Simulation summary

We ran RPBE on r2SCAN geometries on vacancy-mediated migration of Rh in TiAlN2 (#141) (ordered compound, not a random alloy, X_N–V_N pair (X = migrating atom)) (remark: the same calculation in r2SCAN missed its lab check) and found that its Q at fixed vacancy concentration is 2.37 eV.

When the reaction O-AlMeCl* + NH2 → O-AlCl(CH2)* + NH3 (hydrogen abstraction by a radical; following O-H* + AlMe2Cl → O-AlMeCl* + CH4; the grafted Al is bonded to one O and one OH of the surface) on α-cristobalite SiO2(101) with 4.9 single silanols per nm² (1.63 nm² cell) is calculated with HSE06-D3(BJ)//r2SCAN+rVV10, the lowest unoccupied orbital energy of the slab on the vacuum scale after the step, once any gaseous product has left is -2.72 eV.

When an O atom (bonded to 3 Ga; 2.69 Å from the defect) (the higher in shift of 2 such) at an O vacancy holding one H (charge +1; as H on metal; the missing O was bonded to 3 Ga; nearest metals Ga at 2.0 Å, Ga at 2.0 Å, Ga at 2.2 Å, Ga at 3.1 Å and Ga at 3.3 Å) in a-Ga2O3 is calculated with DFT (r2SCAN) (remark: not checked against measurements; a learned potential made the glass; without the cell's charged background, about 0.2 eV higher per unit of positive charge; with the core hole its sign may differ), the initial-state O 1s binding energy relative to the average for oxygen in the defect-free film is 0.77 eV and the initial-state O 1s core-level binding energy shift relative to the same atom in the defect-free structure is 0.52 eV.

When a Ge dangling bond (back-bonds to two Ge and one Si) near the interface of SiO2 on strain-relaxed Si0.25Ge0.75(001) (0.5 Å into the Si0.25Ge0.75 from interface 2, total charge 0, reaction: Ge-H + H2O → Ge-OH + H2) is calculated with RPBE (remark: one path at one site in one model; not checked against measurements), the forward activation energy is 1.99 eV.

We ran r2SCAN-D4/SMD//B3LYP-D4 on the aqueous cleavage of the Si-O bond of Si(OH)3-OGe(OH)3 (a cluster model of SiGe's oxide) by F⁻ with NH4⁺ (3 further explicit waters, etchant at 1 mol/L, its parts already together, associative path) (remark: this method missed its lab check) and found that its ΔGRC relative to isolated reactants (T = 25 °C) is -7.6 kJ/mol, its Gibbs free energy of the first transition state (Si-F bond formation) relative to the separated reactants at 25 °C is 26.0 kJ/mol, its ΔGIM relative to the sum of the isolated reactants (adduct intermediate, T = 25 °C) is 3.0 kJ/mol, its relative free energy of TS2 at 25 °C (Si-O cleavage, separated reactants taken as zero) is 32.7 kJ/mol and its ΔG of the product complex vs. separated reactants (25 °C) is 0.8 kJ/mol.

We ran RPBE//rev-vdW-DF2 on *CH2CO → *CH2C + *O over Rh(100) (remark: not checked against measurements) and found that its ΔE_rxn (species adsorbed separately) is 0.13 eV.

When an O atom (bonded to 2 In and 1 Zn; 2.55 Å from the defect) at an O vacancy holding two H (charge 0; as two H on metals; the missing O was bonded to 2 In and 2 Zn; nearest metals Zn at 1.8 Å, In at 2.2 Å, In at 2.4 Å, Zn at 2.6 Å and Ga at 3.3 Å) in amorphous In-Ga-Zn oxide (In:Ga:Zn = 1:1:2) is calculated with HSE06 on r2SCAN geometries (remark: such values missed their lab check; a learned potential made the glass), the ¹⁷O quadrupolar coupling constant C_Q is 4.14 MHz.

When the gas-phase dissociative ionization e⁻ + Co(acac)(C4H6) → Co(C4H6)⁺ + acac + 2 e⁻ (acac: acetylacetonato, ligand: butadiene) is calculated with r2SCAN-D4//ωB97X-D3(BJ) (remark: not checked against measurements), the Eth (thermochemical, 0 K) is 11.08 eV.

When a Zn atom (bonded to 4 O; to 5 O without the defect; 2.47 Å from the defect) at an O vacancy (charge +2; the missing O was bonded to 1 Ga and 3 Zn; nearest metals Zn at 2.4 Å, Zn at 2.5 Å, Zn at 2.6 Å, Ga at 2.7 Å and In at 3.1 Å) in amorphous In-Ga-Zn oxide (In:Ga:Zn = 3:2:1) is calculated with DFT (r2SCAN) (remark: not checked against measurements; a learned potential made the glass; without the cell's charged background, about 0.2 eV higher per unit of positive charge; with the core hole its sign may differ), the initial-state Zn 1s binding energy relative to the average for zinc in the defect-free film is -0.01 eV and the initial-state Zn 1s core-level binding energy shift relative to the same atom in the defect-free structure is 0.30 eV.

We ran ωB97X-D3(BJ) on the reactant complex of the gas-phase ligand exchange Ru(acac)3 + BH3 → RuH(acac)2 + BH2OC(CH3)(CHC(CH3)(O)) (doublet; acac: acetylacetonate) and found that its molar entropy at 298 K and 1 bar referenced to the isolated reactants is -156.2 J/(mol K), its sum of Hirshfeld atomic charges Σq over the fragment from reactant 1 is 0.38 e and its net unpaired spin population on the atoms from the first reactant is 0.99.

We ran RPBE//rev-vdW-DF2 on CH2CHCH2 on the Al/Ir-terminated (110) surface of IrAl at an initial Al(CH3) coverage of 5.9 nm⁻² (slab cell with a surface area of 1.02 nm²) (remark: the same calculation in rev-vdW-DF2 missed its lab check on clean surfaces) and found that its formation energy ΔEf with respect to gaseous CH4 and H2 is 4.63 eV.

When a Cl atom (bonded to Mo; one of 3 alike) of intact adsorbed MoOCl4 on 0.5 ML O(3-fold hollow)/Mo(110)-(2×1) (adsorbed at a surface density of 0.89 × 10¹⁴ per cm²) is calculated with RPBE ΔSCF on r2SCAN+rVV10 geometries (remark: its lab check passed, but had no case like this; partly dissociated, with a bond stretched by over 18%; at best metastable, as a reacted form is lower), the EB(Cl 2p3/2) (EF = 0, calibrated to one experimental line) is 197.73 eV.